| Formula | Space group | System | Functional | Remark | Result |
|---|---|---|---|---|---|
| Ge–Si bond cleavage in GeH2(SiH3)-SiH3 (a cluster model of SiGe) by OH⁻ in aqueous solution | - | explicit solvation by 4 extra waters, 1 molar etchant, direct channel, not via an adduct | ωB97M-V/SMD//B3LYP-D4 | this method missed its lab check | Gibbs energy change ΔG for forming the prereaction complex from the separated reactants at 25 °C 28.9 kJ/mol; relative Gibbs energy ΔG of the intermediate (bond cleaved, incoming group bound to the central atom, 25 °C, separated reactants as zero) 104.9 kJ/mol; ΔG(separated reactants → TS2) at 25 °C (H transfer) 120.0 kJ/mol; Gibbs free energy of the product complex relative to the separated reactants at 25 °C 23.6 kJ/mol |
| gallium zinc oxide (amorphous, 2 Ga per 1 Zn) | - | O atom (bonded to 1 Ga and 2 Zn; to 1 Ga and 3 Zn without the defect; 2.90 Å from the defect) at an O vacancy holding two H (charge 0; as two H on metals; the missing O was bonded to 2 Ga and 1 Zn; nearest metals Ga at 1.7 Å, Zn at 1.8 Å, Ga at 2.1 Å, Ga at 3.0 Å and Ga at 3.3 Å) | r²SCAN | not checked against measurements; a learned potential made the glass; with the core hole its sign may differ | initial-state O 1s core-level binding energy shift relative to the O average in the defect-free film -0.29 eV; O 1s BE shift (initial state only, same atom, defective minus pristine) -0.18 eV |
| H_int in a-InGaSnZnO, In:Ga:Sn:Zn = 2:1:1:2 | - | q = +1, hydroxyl site: O coordinated by Zn (2.03 Å), In (2.27 Å), In (2.39 Å), next O 1.72 Å away from H | r²SCAN | a learned potential made the glass; this method's wavenumbers just missed their lab check | ν_O-H (harmonic) 3120 cm-1; length of the O–H bond 0.996 angstrom; net Bader charge of H 0.61 e |
| InAlP2 in the P-4m2 structure with 12.5% C occupancy of the Al sublattice (1.4×10²¹ cm⁻³) | - | ordered alloy, periodic neutral dopants, undoped r2SCAN lattice, site symmetry m, no SOC | HSE06 on r2SCAN geometries | not checked against measurements; another form is close in energy, and other methods may prefer it; the valence band edge is ill-defined | computed mean position of the lowest impurity band in the majority spin channel within the gap above E_VBM 0.46 eV; computed bottom of the lowest majority-spin impurity band in the gap, above the valence band edge 0.30 eV; computed top of the lowest majority-spin impurity band in the gap above the valence band edge 0.56 eV; occupation of the lowest in-gap majority-spin impurity band 100 %; C contribution to the lowest impurity band within the band gap, majority-spin channel 27 %; projection onto C's neighbours of the lowest-lying spin-majority in-gap impurity band 29 % |
| zinc oxide (ZnO) | - | Li–N complex (Li_i–N_O), charge +1, spin 1/2, about Cs symmetry, nucleus: O with 4 Zn at 1.94 to 2.01 Å, 3.24 Å from the atom with the most spin, mean of 2 alike | HSE | - | N_p↑ − N_p↓ in the atom's PAW sphere 0.029 electrons |
| TiSi | Pnma | Ca migration by the vacancy mechanism, on Si's site, paired with a vacancy of Si, axes b < c < a, rich limits set by the pure elements or spontaneous vacancies, ignoring other compounds | PBEsol on r2SCAN geometries | the same calculation in r2SCAN missed its lab check; diffusion in real samples may be far faster | Ti-rich activation energy for diffusion via equilibrium vacancies 2.44 eV; Si-rich activation energy for diffusion via equilibrium vacancies 4.15 eV |
| magnesium zinc selenide (MgZnSe2) | P-4m2, no. 115 | substitutional Fe impurity at the Mg site (Fe_Mg), alloy with ordered site occupancies, growth conditions best suited to forming the defect, μ_Fe − μ_Fe(elemental) = -0.36 eV, μ_Mg − μ_Mg(elemental) = -2.52 eV | r2SCAN+rVV10 with HSE06 band edges | the defect may not keep this charge in a larger cell; not checked against measurements | formation energy at the VBM for charge state +2 -0.17 eV |
| CH3C(CH3)O/Pt(111) | - | - | r2SCAN+rVV10//rev-vdW-DF2 | the same calculation in rev-vdW-DF2 missed its lab check on binding energies | harmonic Gibbs free energy of adsorption at 10 Pa and 200 °C 0.37 eV; harmonic Gibbs free energy of adsorption at 10 Pa and 300 °C 0.62 eV; harmonic Gibbs free energy of adsorption at 10 Pa and 400 °C 0.87 eV |
| zinc selenide (ZnSe) | - | antisite Se on the Zn sublattice (Se_Zn), total magnetic moment 0 μB for q = +2 and 1 μB for q = +1 | DD-r2SCAN | a lower electronic state was found; such values missed their lab check | energy released on relaxing charge state +2 from the equilibrium geometry of charge state +1 to its own 0.72 eV; Huang-Rhys parameter for charge state +2, from the relaxed geometry of charge state +1 46; effective phonon energy at charge +2, +2/+1 configuration coordinate 15 meV; energy released on relaxing charge state +1 from the equilibrium geometry of charge state +2 to its own 0.95 eV; Huang-Rhys parameter for charge state +1, from the relaxed geometry of charge state +2 60; effective phonon energy at charge +1, +2/+1 configuration coordinate 15 meV |
| α-cristobalite SiO2(101) with 4.9 F per nm², after adding 0.6 HF per nm² | - | recoil ejection of H from the surface, topmost H, bonded to 1 surface O atom, initial velocity along the outward normal, 1.63 nm² supercell, T = 0 K | r²SCAN | - | initial length of the H–O bond to the surface 0.96 angstrom; pre-kick Bader charge of the kicked H 0.67 e; average QTAIM charge of the O atoms directly bonded to it before the impulse -1.44 e |
| gas-phase formation of TaF3I2 and HF from TaF4I and HI by protonolysis | - | - | ωB97X-D3(BJ) | - | new Ta–I bond length in the first product 2.61 angstrom; Mayer bond order of the first product's new tantalum–iodine bond 1.22; Ta Hirshfeld charge (first product) 0.70 e; length of the newly formed H–F bond in the second product 0.93 angstrom; Mayer bond order of the second product's new hydrogen–fluorine bond 0.97 |
| gallium-doped TiO2 anatase with interstitial lithium (1 Ga in place of Ti and 1 Li_int in 16 formula units) | - | most stable configuration found, fully relaxed cell | DFT-LDA | the same calculation in r2SCAN+rVV10 missed its lab check; the rutile cell can't hold a distortion that may lower it; these methods wrongly put other TiO2 phases below rutile | E_rel (rutile reference) -36.7 meV per formula unit |
| gas-phase protolysis Rh(hfac)(CO)2 + (CH3)2NNH2 → Rh(CH3N(CH3)NH)(CO)2 + Hhfac | - | Hhfac: hexafluoroacetylacetone (enol), hfac: hexafluoroacetylacetonate | ωB97X-D3(BJ) | - | length of the first reactant's rhodium–oxygen bond undergoing reaction 2.05 angstrom; Mayer bond order of the reacting Rh-O bond in the first reactant 0.74; Rh Hirshfeld charge (first reactant) 0.25 e; separation between the H and N atoms of the second reactant's reacting bond 1.01 angstrom; Mayer bond order of the reacting H-N bond in the second reactant 0.99 |
| bare Ir(111) | - | band of the Hf-N stretch of N bonded to two C and Hf (mixed with the rock of CH3 bonded to N; one mode per cell) at the reacting site after the step Hf(NMe2)4 → Hf(NMe2)3* + NMe2*, 1.0 nm² cell | r2SCAN+rVV10 | such values missed their lab check in r2SCAN+rVV10; the product may have lower forms | wave number (harmonic) 521 cm-1; harmonic frequency with H replaced by D 459 cm-1 |
| HfO2 | Pca21 | Zr on Hf's site next to a vacancy of O, charge +1, spin 1/2, on the O site with 3 Hf at a mean 2.10 Å, about C1 symmetry, nucleus: Hf with 7 O at 2.04 to 2.26 Å, 6.43 Å from the atom with the most spin | r2SCAN on HSE06 geometries | the electron may be partly the host's own; the isotropic part lacks core polarization | ¹⁷⁷Hf isotropic hyperfine parameter a_iso 15.6 MHz; axial part (A∥ − A_iso)/2 of the ¹⁷⁷Hf hyperfine tensor 0.57 MHz |
| Co(acac)3* → Co(CH3C(O)CHC(CH2)O)(acac)2* + H* on Co(0001) | - | acac: acetylacetonate | RPBE//rev-vdW-DF2 | close to its periodic image, so may depend on the cell's size; the barrier may be far too high, as the path may not begin at the reactant's lowest pose; it probably has a faster way to split; the reactant is unbound in this method, so this means little | forward activation barrier from the adsorbed reactant 0.85 eV |
| H/Ge(100)-(2×1) at 1 ML coverage (one H on each dimerized Ge) | - | band of the C-C stretch of CH3 bonded to C (mixed with the rock of CH3 bonded to C; one mode per cell) at the reacting site after the step Ge-H* + Hf(NEtMe)4 → Ge-NEtMe* + HfH(NEtMe)3, A_cell = 1.3 nm² | rev-vdW-DF2 | the product may have lower forms | wave number (harmonic) 1043 cm-1 |
| indium phosphide (InP) | - | vacancy–Se complex (V_In–Se_P), charge -1, spin 1/2, about Cs symmetry, nucleus: P with 4 In at 2.56 to 2.57 Å, 4.05 Å from the atom with the most spin | r2SCAN on HSE06 geometries | the isotropic part lacks core polarization | A_iso(³¹P) 35.5 MHz; b(³¹P) (A∥ = a + 2b) 15.0 MHz |
| H2* → 2 H* on Co/Si-terminated CoSi(100) at 8.5 Cl nm⁻² precoverage | - | lateral cell area: 1.17 nm² | optB88-vdW//rev-vdW-DF2 | not checked against measurements; the surface itself rearranges | energy of reaction with all species adsorbed separately 0.13 eV |
| Hf0.5Zr0.5O2:La,P (3.12 and 3.12 cat%, respectively) in the monoclinic P21/c phase | - | cell and ions relaxed to zero stress, single Hf15Zr15LaPO64 SQS cell | r2SCAN+rVV10 | - | average effective coordination number of La 6.6; mean interatomic distance from La to its bonded neighbors 2.353 angstrom; average effective coordination number of Hf 6.6; mean interatomic distance from Hf to its bonded neighbors 2.124 angstrom; average effective coordination number of Zr 6.5; mean interatomic distance from Zr to its bonded neighbors 2.135 angstrom |
| reaction intermediate for cleavage of the Ta–O bond in TaO(OH)2-OTaO(OH)2 (Ta2O5 cluster model) by HF in aqueous solution | - | 1 further explicit water, etchant at 1 mol/L, a path on which the metal first binds the new group; at this point: with the bond whole and a new group other than water on the metal | ωB97M-V/SMD//B3LYP-D4 | - | Wiberg bond order (WBO) of the tantalum–oxygen bond to the leaving group 0.72; intrinsic atomic orbital partial charge on the central tantalum atom 2.03 e; IAO charge on the leaving O -0.82 e; WBI(Ta–F, new bond) 0.63 |
| gas-phase reaction CuF → Cu + F | - | - | CCSD(T)//PBE0-D3(BJ) | a large T1 diagnostic; the program warned about an electronic state | reaction enthalpy at 298 K 408.7 kJ/mol |
| [La(SO4)(OH)(H2O)6](aq) | - | dodecahedral, singlet, ligand bound by 1 sulfuryl O; ligand, in any protonation state: sulfate | B3LYP-D4/C-PCM with 12 explicit outer waters | - | mean La–ligand bond length via the sulfuryl O donors 2.522 angstrom; mean La–OH bond distance 2.455 angstrom; average La–O_w bond distance 2.680 angstrom; number of H-bonds donated to outer-shell waters 10; number of hydrogen bonds donated to the solute by outer-shell water molecules 11 |
| unsupported ultrathin film of rutile-phase TiO2 (P42/mnm) consisting of 6 cation planes parallel to (110) | - | 2 × 1 lateral supercell, no passivation, Dy_Ti ×2 and V_O ×1 per 38 Å² cell, dopants in the outermost cation plane | one-shot HSE06 on r2SCAN+rVV10 orbitals and geometries | not checked against measurements; includes a lasting rearrangement of the host | solution energy (taking up bixbyite Dy2O3 and giving off rutile TiO2) 0.328 eV per Dy |
| the gas-phase ligand exchange ScBr3 + SiH2I2 → ScBr2I + SiH2BrI | - | - | CCSD(T)//ωB97X-D3(BJ) | not checked against measurements; its basis overbinds saddles with such heavy atoms, so the barrier is probably too low | singlet TS enthalpy relative to isolated reactants (T = 298 K) 7.6 kJ/mol |
| alpha-Al2O3 | R-3c | Hf on Al's site next to Hf on Al's site, charge +1, spin 1/2, about D3 symmetry, nucleus: Al with 6 O at 1.81 to 2.00 Å, 2.92 Å from the atom with the most spin, mean of 6 alike | r2SCAN on HSE06 geometries | the isotropic part lacks core polarization | isotropic component of the aluminum-27 hyperfine interaction 4.12 MHz; b(²⁷Al) = (A_∥ − A_iso)/2 0.39 MHz |
| the gas-phase ligand exchange Cu(P(CH3)3)(acac) + Si2H6 → CuH(P(CH3)3) + CH3C(O)CHC(CH3)OSiH2SiH3 | - | acac: acetylacetonate | PW6B95-D3(BJ)//ωB97X-D3(BJ) | not checked against measurements | enthalpy of reaction at 298 K 85.5 kJ/mol |
| β-Ga2O3 | C2/m, no. 12 | substitutional vanadium impurity at the Ga site, global-minimum configuration found for each charge state | HSE | the supercell may bias an open shell's anisotropy; not checked against measurements | ε(+1/0) − E_VBM at ΔV/V = -1.5% (hydrostatic) 2.392 eV; ε(+1/0) − E_VBM at ΔV/V = +1.5% (hydrostatic) 2.309 eV; thermodynamic transition level ε(+1/0) relative to the valence band maximum under -2% biaxial strain in the (001) plane 2.446 eV; thermodynamic transition level ε(+1/0) relative to the valence band maximum under +2% biaxial strain in the (001) plane 2.157 eV; thermodynamic transition level ε(+1/0) relative to the valence band maximum, uniaxial stress along [100] giving -1% strain 2.374 eV; thermodynamic transition level ε(+1/0) relative to the valence band maximum, uniaxial stress along [100] giving +1% strain 2.325 eV |
| gas-phase dissociative electron attachment e⁻ + Nb(O)Et3 → Nb(O)Et2⁻ (rearranged) + C2H5 | - | - | r2SCAN-D4//ωB97X-D3(BJ) | not checked against measurements; a ground state's spin is unsure | thermochemical onset at 0 K 1.97 eV |
| gas-phase abstraction Cu(P(CH3)3)(acac) + H → Cu(CH3C(O)CHC(CH2)O)(P(CH3)3) + H2 | - | acac: acetylacetonate | PW6B95-D3(BJ)//ωB97X-D3(BJ) | the same calculation in ωB97M-V missed its lab check on activation energies | 298 K activation enthalpy for the doublet channel measured from the separated-reactant asymptote 17.6 kJ/mol |
| otherwise adsorbate-free GaAs(110) surface | - | reaction CH3* + H* → CH4(g) (recombinative desorption) at two bonded surface atoms (Al-CH3 and As-H), lateral cell area of 1.35 nm² | ωB97M-V//r2SCAN+rVV10 | r2SCAN+rVV10 missed its lab check on barriers; a higher saddle may lie on the way | activation barrier 1.72 eV; backward barrier from the adsorbed products 1.78 eV |
| Si | - | Pt–In complex (Pt_Si–In_Si), charge 0, spin 1/2, about Cs symmetry, nucleus: In with 3 Si at 2.54 to 2.55 Å and 1 Pt at 2.63 Å, part of the defect, 3.95 Å from the atom with the most spin | HSE | the isotropic part lacks core polarization | indium-115 isotropic HFC constant -79.9 MHz; axial hyperfine parameter b for indium-115 (with A∥ = a + 2b) 6.67 MHz |